## wurtzite-type GaN with zinc substituted on 37.5% and tungsten on 12.5% of the cation sites, cell and ions relaxed to zero stress, single Ga24Zn18W6N48 SQS cell
r²SCAN+rVV10 results
effective coordination number of Ga: 3.7
mean bond length of Ga: 1.935 Å
effective coordination number of Zn: 3.6
mean bond length of Zn: 2.005 Å
effective coordination number of W: 3.9
mean bond length of W: 1.877 Å

## B3-type GaN with cation-site occupancies of 8.33% Zn and 8.33% Ge, cell and ions relaxed to zero stress, single Ga40Zn4Ge4N48 SQS cell
r²SCAN+rVV10 results
effective coordination number of Ga: 4.0
mean bond length of Ga: 1.942 Å
effective coordination number of Ge: 4.0
mean bond length of Ge: 1.877 Å
effective coordination number of Zn: 4.0
mean bond length of Zn: 2.012 Å

## layered hexagonal (held flat) GaN with In on 8.33% of the cation sites, clamped to the wurtzite phase's (0001) plane at -1% biaxial strain, one quasi-random Ga44In4N48 cell
r²SCAN+rVV10 results
effective coordination number of Ga: 3.1
mean bond length of Ga: 1.830 Å
effective coordination number of In: 3.6
mean bond length of In: 2.055 Å
effective coordination number of N: 3.0
mean bond length of N: 1.836 Å

## layered hexagonal (held flat) GaN with P on 2.08% of the anion sites, stress-free, Ga48PN47 cell
r²SCAN+rVV10 results
effective coordination number of Ga: 3.4
mean bond length of Ga: 1.931 Å
effective coordination number of N: 3.4
mean bond length of N: 1.930 Å
effective coordination number of P: 4.2
mean bond length of P: 2.234 Å

## GaN in the flat-layer P6_3/mmc-type hexagonal structure (planarity imposed), with Zn on 8.33% and Si on 8.33% of cation sites, in-plane lattice fixed to that of wurtzite (0001) at 0% biaxial strain, one Ga40Zn4Si4N48 special quasirandom structure
r²SCAN+rVV10 results
effective coordination number of Ga: 3.1
mean bond length of Ga: 1.853 Å
effective coordination number of Zn: 3.1
mean bond length of Zn: 1.893 Å
effective coordination number of Si: 3.3
mean bond length of Si: 1.727 Å